Calculated properties

Mo(CO)6 on the (110) surface of molybdenum precovered with 4.6 oxygen atoms per nm², 1.75 nm² cell; rev-vdW-DF2; shortest molybdenum-molybdenum bond from adsorbate to surface 2.86 Å; shortest C–Mo bond length between adsorbate and surface 2.13 Å; shortest O–Mo bond length between adsorbate and surface 2.09 Å; length of the longest Mo-C bond within the adsorbed species 2.16 Å; length of the longest C-O bond within the adsorbed species 1.36 Å
Mo(OH)/β-Mo2N(001) (mixed Mo/N termination); rev-vdW-DF2; shortest molybdenum-molybdenum bond from adsorbate to surface 2.54 Å; intra-adsorbate Mo–O bond length 1.91 Å; intra-adsorbate O–H bond length 0.97 Å